Simulation summary

PrCu2Al3 [P6/mmm] | phonons alone in r²SCAN, at 300 K | electron λ$_{mfp}$ (300 K, r2SCAN) 12.0 nm
RuTcY [Ima2] | phonons alone in r²SCAN, at 300 K | electron λ$_{mfp}$ (300 K, r2SCAN) 2.4 nm
CuNi$_{3}$Si$_{4}$ [Pm] | phonons alone in r²SCAN, at 300 K | electron λ$_{mfp}$ (300 K, r2SCAN) 10.5 nm
Cu3SiS4 [I-42m] | phonons alone in r²SCAN, at 300 K | electron λ$_{mfp}$ (300 K, r2SCAN) 3.9 nm
Zn$_{4}$PtNi$_{3}$ [Pmmm] | phonons alone in r²SCAN, at 300 K | electron λ$_{mfp}$ (300 K, r2SCAN) 27.3 nm
Ni2Be2P [P3m1] | phonons alone in r²SCAN, at 300 K | electron λ$_{mfp}$ (300 K, r2SCAN) 10.4 nm
Al$_{6}$Zn$_{2}$Sc$_{3}$Ge [Pmmm] | phonons alone in r²SCAN, at 300 K | electron λ$_{mfp}$ (300 K, r2SCAN) 13.9 nm
TaNb2Sn [Ama2] | phonons alone in r²SCAN, at 300 K | electron λ$_{mfp}$ (300 K, r2SCAN) 0.8 nm
Zr$_{9}$O$_{2}$N$_{4}$ [P-3c1] | phonons alone in r²SCAN, at 300 K | electron λ$_{mfp}$ (300 K, r2SCAN) 3.9 nm
rock-salt LuS | phonons alone in r²SCAN, at 300 K | electron λ$_{mfp}$ (300 K, r2SCAN) 3.7 nm
RbAg2Au3 [P6/mmm] | phonons alone in r²SCAN, at 300 K | electron λ$_{mfp}$ (300 K, r2SCAN) 13.6 nm
Nb$_{5}$Ta$_{2}$Hf [P4/mmm] | phonons alone in r²SCAN, at 300 K | electron λ$_{mfp}$ (300 K, r2SCAN) 1.3 nm
Au$_{4}$Hf [I4/m] | phonons alone in r²SCAN, at 300 K | electron λ$_{mfp}$ (300 K, r2SCAN) 18.8 nm
B20 GaPd | phonons alone in r²SCAN, at 300 K | electron λ$_{mfp}$ (300 K, r2SCAN) 12.0 nm
VTi$_{2}$B$_{3}$ [Cmcm] | phonons alone in r²SCAN, at 300 K | electron λ$_{mfp}$ (300 K, r2SCAN) 6.5 nm
Ni$_{2}$Pr [Fd-3m] | phonons alone in r²SCAN, at 300 K | electron λ$_{mfp}$ (300 K, r2SCAN) 8.5 nm
AgHfMgB$_{3}$ [P-3m1] | phonons alone in r²SCAN, at 300 K | electron λ$_{mfp}$ (300 K, r2SCAN) 24.2 nm
AlB2-type Ga$_{2}$Ba [P6/mmm] | phonons alone in r²SCAN, at 300 K | electron λ$_{mfp}$ (300 K, r2SCAN) 3.8 nm
Ti3SiC2 [P63/mmc] | phonons alone in r²SCAN, at 300 K | electron λ$_{mfp}$ (300 K, r2SCAN) 9.1 nm
CuPt$_{9}$CsSiAs$_{2}$ [Amm2] | phonons alone in r²SCAN, at 300 K | electron λ$_{mfp}$ (300 K, r2SCAN) 6.6 nm
MgCu2Ge [Cmcm] | phonons alone in r²SCAN, at 300 K | electron λ$_{mfp}$ (300 K, r2SCAN) 11.7 nm
Sb$_{5}$Te$_{4}$ [P-3m1] | phonons alone in r²SCAN, at 300 K | electron λ$_{mfp}$ (300 K, r2SCAN) 2.2 nm
Nb$_{2}$LaB$_{6}$ [Immm] | phonons alone in r²SCAN, at 300 K | electron λ$_{mfp}$ (300 K, r2SCAN) 6.3 nm
AgMg$_{2}$B$_{2}$ [R-3m] | phonons alone in r²SCAN, at 300 K | electron λ$_{mfp}$ (300 K, r2SCAN) 14.9 nm
CdAu$_{2}$Pd$_{3}$ [Cmmm] | phonons alone in r²SCAN, at 300 K | electron λ$_{mfp}$ (300 K, r2SCAN) 49.8 nm
BeScB$_{4}$ [Cmmm] | phonons alone in r²SCAN, at 300 K | electron λ$_{mfp}$ (300 K, r2SCAN) 21.7 nm
SnAu$_{2}$Tm$_{2}$ [P4$_{2}$/mnm] | phonons alone in r²SCAN, at 300 K | electron λ$_{mfp}$ (300 K, r2SCAN) 10.2 nm
BiSn$_{2}$Ir$_{3}$ [P-62m] | phonons alone in r²SCAN, at 300 K | electron λ$_{mfp}$ (300 K, r2SCAN) 16.5 nm
DyCo2B2 [I4/mmm] | phonons alone in r²SCAN, at 300 K | electron λ$_{mfp}$ (300 K, r2SCAN) 12.5 nm
Pt$_{3}$LaB [P4mm] | phonons alone in r²SCAN, at 300 K | electron λ$_{mfp}$ (300 K, r2SCAN) 39.9 nm
Be$_{2}$Ti$_{3}$C$_{4}$ [R-3m] | phonons alone in r²SCAN, at 300 K | electron λ$_{mfp}$ (300 K, r2SCAN) 20.1 nm
Hf2InC MAX phase [P63/mmc] | phonons alone in r²SCAN, at 300 K | electron λ$_{mfp}$ (300 K, r2SCAN) 16.2 nm